Compound & Space group & Theory & DOS effective mass m_d* of the conduction band [m_e] & N_c at 300 K [per cm³] & Energy of the next same-spin conduction band above the lowest conduction band [eV] & Hole effective mass m_p* [m_e] & Valence band DOS mass [m_e] & N_v at 300 K [per cm³] \\
\hline
Rb₂Bi₂US₆ & C2/m, No. 12 & r2SCAN+rVV10 & 12 & 1e+21 & 0.00 & 24 & 13 & 1.1e+21 \\